NbPdGa [I4mm], (110) surface, 12.3 Å film by DFT (r2SCAN) => surface energy 1.8 J/m²
MnP-type WP, (010)-oriented surface, thickness t = 9.7 Å by DFT (r2SCAN) => surface energy 2.1 J/m²
TaCoCuAl [P4mm], (110)-oriented surface, thickness t = 9.9 Å by DFT (r2SCAN) => surface energy 2.1 J/m²
FePt<sub>5</sub> [P4/mmm], (110)-oriented surface, thickness t = 7.7 Å by DFT (PBEsol) => surface energy 2.3 J/m²
ordered ScTa<sub>0.5</sub>Nb<sub>0.5</sub>Ge [P-4m2], (001)-oriented surface, thickness t = 22.1 Å by vdW-DF-C09 (remark: doubtful: it includes the strain energy of another functional's geometry) => surface energy 1.4 J/m²
Zr4AuAg [P4/mmm], (101) surface, 12.5 Å film by DFT (PBEsol) => surface energy 1.9 J/m²
Ti2PtAgAl2 [P-6m2], (11-20) surface, 4.4 Å thick film by optB88-vdW (remark: doubtful: it includes the strain energy of another functional's geometry) => surface energy 1.6 J/m²
BaCu<sub>4</sub>P<sub>2</sub> [R-3m], (10-11)-oriented surface, thickness t = 6.9 Å by hybrid DFT (HSE06) (remark: doubtful: it includes the strain energy of another functional's geometry) => surface energy 0.8 J/m²
ScTiSi [P4/nmm], (001)-oriented surface, thickness t = 7.2 Å by WC (remark: doubtful: it includes the strain energy of another functional's geometry) => surface energy 1.1 J/m²
BiInS<sub>3</sub> [Pnma], (001)-oriented surface, thickness t = 13.0 Å by DFT (PBEsol) => surface energy 0.1 J/m²
BaBi<sub>2</sub>O<sub>6</sub> [P-31m], (11-20)-oriented surface, thickness t = 8.4 Å by DFT (r2SCAN) => surface energy 1.0 J/m²
BaWN<sub>3</sub> [C2/m], (010)-oriented surface, thickness t = 7.7 Å by r2SCAN+SOC (remark: doubtful: it includes the strain energy of another functional's geometry) => surface energy 0.7 J/m²